Computed values

DFT (r2SCAN) gives TaF [P-1] a cell volume per atom of 15.6 Å³ per atom.